Within r²SCAN, Cl-doped In2O3 (Ia-3, 4.8×10²⁰ cm⁻³, 1.04% of O sites substituted) (periodic dopants in charge state q = 0, undoped lattice parameters from r2SCAN, w/o SOC) (remark: not checked against measurements) is found to have a dopant scattering strength for electrons 0.99 eV from the band edge at scattering vector 0.54 Å⁻¹, as rms matrix element times cell volume of 15 eV Å³. Within r²SCAN, an O vacancy holding one H (charge -1; with two electrons trapped on metals) in amorphous In-Ga-Zn-O (In:Ga:Zn = 2:1:2) (remark: not checked against measurements; a learned potential made the glass; with the core hole its sign may differ; most sites may ionize in a larger cell; some sites aren't minima in HSE06; some sites include a lasting rearrangement of the glass; most sites are probably less stable than at charge +1) is found to have an initial-state O 1s ΔBE scatter (1σ) among 25 sites, each averaged over O within 4 Å of the defect, relative to the same atoms without the defect of 0.09 eV.